DFT results

PdPtTi₂ (Pm) (constrained to the NiPdTi₂ lattice) was studied in PBEsol, where its average nearest-neighbor distance ⟨dNN⟩ equals 2.606 Å and its average of the 12 shortest interatomic distances from the Pt site equals 2.715 Å.

Within r2SCAN, Pt₆InSb (P4/mmm) (constrained to the Ni₆InSb lattice) is found to have an average nearest-neighbor distance ⟨dNN⟩ of 2.607 Å and an average of the 12 shortest interatomic distances from the Pt site of 2.609 Å.

LaNiAl (C2/m) ([010]–[100] shear strain: +3.38%) was studied in r2SCAN, where its average nearest-neighbor distance ⟨dNN⟩ equals 2.513 Å, its distance from nickel to the closest atom in its first coordination shell equals 2.443 Å and its longest Ni–neighbour distance in the first coordination sphere equals 2.803 Å.

KGdRu₂O₆ (P4/mmm) (constrained to the KLaRu₂O₆ lattice) was studied in PBEsol, where its average nearest-neighbor distance ⟨dNN⟩ equals 2.093 Å and its average of the 12 shortest interatomic distances from the Gd site equals 2.635 Å.

Within r2SCAN, Pt₂Ru₂GeSi₃ (Pm) (constrained to the Pt₂Ni₂GeSi₃ lattice) is found to have an average nearest-neighbor distance ⟨dNN⟩ of 2.382 Å and an average of the 10 shortest interatomic distances from the Ru site of 2.584 Å.

Within PBEsol, CaCd₂P₂ (P-3m1) (biaxially strained by +2% in the (0001) plane, cell otherwise fixed) is found to have an average nearest-neighbor distance ⟨dNN⟩ of 2.713 Å, a distance from cadmium to the closest atom in its first coordination shell of 2.639 Å and a longest Cd–neighbour distance in the first coordination sphere of 3.164 Å.

Within r2SCAN, hexagonal PdTe ([0001]–[1-100] shear strain: +3.38%) is found to have an average nearest-neighbor distance ⟨dNN⟩ of 2.775 Å, a distance from palladium to the closest atom in its first coordination shell of 2.771 Å and a longest Pd–neighbour distance in the first coordination sphere of 2.871 Å.

Within r2SCAN, Si₃C₂Sn (P3m1) (biaxially strained by +1.5% in the (0001) plane, cell otherwise fixed) is found to have an average nearest-neighbor distance ⟨dNN⟩ of 2.036 Å, a distance from tin to the closest atom in its first coordination shell of 2.178 Å and a longest Sn–neighbour distance in the first coordination sphere of 2.219 Å.